First-principles data

[DFT-PBE] NbSiC2 (P63mc), N_{C} center (next to 1 Nb and 3 Si), 1 in 16: N(E) within ~0.4 eV of E_F = 0.451 states/eV per atom
[DFT-PBE] barium disilicide (P6/mmm), As_{Si} center, 1 in 24: N(E) within ~0.4 eV of E_F = 0.523 states/eV per atom